First-principles data

r2SCAN+rVV10 gives Ga replacing Mo in 3R-molybdenum disulfide (space group R3m) (remark: the spin is unsure) a local magnetic moment on the Ga atom in charge state -2, within its PAW sphere of 0.02 μ_B.